Compound & Method & Remark & Thermochemical threshold energy at 0 K [eV] \\
\hline
gas-phase dissociative electron attachment e⁻ + Te(vinyl) → Te⁻ + C2H3 & ωB97M-V//ωB97X-D3(BJ) & not checked against measurements & 0.75 \\
the gas-phase dissociative ionization e⁻ + SiCl3(NHtBu) → SiCl2(NHtBu) + Cl⁺ + 2 e⁻ & r2SCAN-D4//ωB97X-D3(BJ) & not checked against measurements & 17.64 \\
gas-phase dissociative ionization e⁻ + TiCpBr → TiBr + Cp⁺ + 2 e⁻ & B2GP-PLYP-D3(BJ)//ωB97X-D3(BJ) & not checked against measurements & 12.92 \\
process AlHBr(g) + e⁻ → AlBr(g) + H⁺(g) + 2e⁻ & B2GP-PLYP-D3(BJ)//ωB97X-D3(BJ) & not checked against measurements & 15.05 \\
process MoO$_2$Cl(NH$_2$)(g) + e⁻ → MoOCl(NH$_2$)(g) + O⁺(g) + 2e⁻ & CCSD(T)//ωB97X-D3(BJ) & not checked against measurements; a large triples correction; a ground state's spin is unsure & 20.07 \\
the gas-phase dissociative electron attachment e⁻ + TiOI2 → TiOI⁻ + I & r2SCAN-D4//ωB97X-D3(BJ) & not checked against measurements & 1.51 \\
gas-phase dissociative ionization e⁻ + MgMe(NH2) → Mg(NH2) + CH3⁺ + 2 e⁻ & PBE0-D3(BJ)//ωB97X-D3(BJ) & not checked against measurements & 12.59 \\
loss of S⁻ from CS$_2$ on gas-phase electron attachment to leave neutral CS & PBE0-D3(BJ)//ωB97X-D3(BJ) & not checked against measurements & 2.86 \\